crystal, space group, theory, net moment [μB per atom]
SrInCl3, Cmc21, r²SCAN+rVV10, 0.00
Li2MgF4, Fd-3m, DFT (r2SCAN), 0.00
Sc2CuAl, Fm-3m, r²SCAN+rVV10, 0.00
K2BeGeS4, I-42m, r²SCAN+rVV10, 0.00